compound; space group; system; functional; remark; result; lab value
InGa3O6; Cm; -; DFT-r2SCAN; -; cell volume per atom 11 Å^3/atom; -
ordered Na₁.₇₅Li₀.₂₅S; Pm; -; MACE-MPA-0+D3(BJ) (machine-learned potential); -; formation energy from the elements -1.2 eV/atom; -
TiNbGa₆; P4/mmm; -; DFT-r2SCAN; -; "ρab (phonon-limited, 300 K) 15.59 μΩ cm; e-ph resistivity at room temperature (I ∥ c) 18.39 μΩ cm; total EPC strength λ 0.145; electronic mean free path at room temperature 16.83 nm"; -
ZrPd; Cmcm; -; DFT-r2SCAN; -; "density ρ 8.617 g/cm³; average nearest-neighbour interatomic distance 2.800 Å; lattice constant a 3.374 Å; unit-cell edge length b 10.41 Å; lattice parameter c 4.339 Å; avg. NN distance at the Pd site (9 neighbors) 2.842 Å"; -
HfTaSi; Ima2; -; DFT-PBEsol; -; "mean density of states in a window of roughly ±0.2 eV centred on EF 0.532 states/eV per atom; Voigt–Reuss–Hill shear modulus 123.5 GPa; E_Hill 303.0 GPa; direction-averaged ωp 3.998 eV; ⟨ρλ⟩ (orientational average) 13.75 10⁻¹⁶ Ω m²; ΔE relative to P4/nmm 3.93 meV atom⁻¹"; -
YVSe₄; I4₁/a; -; DFT-HSE06; -; formation energy from the elements -1.1 eV/atom; -
LaAu₃B; Pm3̄m; -; PET-OMAD-S (machine-learned potential); -; lowest optical phonon frequency at Γ (imaginary shown as negative) -76.92 cm^-1; -
MoN2; P63/mmc; at 10 GPa; WC; -; cell volume per atom 9 Å^3/atom; -
stannite-type CuMn₂InSe₄; I4̄2m; -2.25% (001) biaxial strain, out-of-plane dimension fixed; DFT-PBEsol; -; magnetization M 0.0 μB/atom; -
YRuCu; Imma; -; DFT-PBEsol; -; "mean density of states in a window of roughly ±0.2 eV centred on EF 0.625 states/eV per atom; Voigt–Reuss–Hill shear modulus 51.46 GPa; E_Hill 137.9 GPa; ν_VRH 0.340; longitudinal acoustic velocity (polycrystalline average) 4.999 km/s; polycrystalline transverse sound velocity 2.463 km/s"; -
TaPTe; C2/m; -; DFT-PBEsol; doubtful: it relaxed to a cell whose proportions differ from the given one's by over 8%; cell volume per atom 19 Å^3/atom; -
wurtzite BeO; P6₃mc; [11̄00], [112̄0] shear strain component = +4.5%; DFT-PBEsol; -; "lowest optical phonon frequency at Γ (imaginary shown as negative) 317.1 cm^-1; mean clamped-ion dielectric constant 3.128; zero-frequency electronic refractive index (directional average) 1.769"; "unstrained BeO (P63mc): refractive index 1.724 (at 589 nm); unstrained BeO (wurtzite, P63mc): electronic permittivity 2.95"